Within r2SCAN molecular dynamics, one impact of a neutral 25 eV Ar atom on fluorinated monoclinic HfO2 ((-111) face) with 18.3 F per nm², after substitution of 2 F for O at 4.6 per nm² (incident along the normal, aimed at a point 0.1 Å from the highest Hf atom, on a line that passes 1.35 Å from F 1.2 Å above the top and 1.67 Å from F 1.0 Å above the top, slab at 0 K, at the moment of the greatest force on the projectile) (remark: the total energy wasn't well conserved; one trajectory, not a mean) is found to have a kinetic energy of the projectile of 1.28 eV.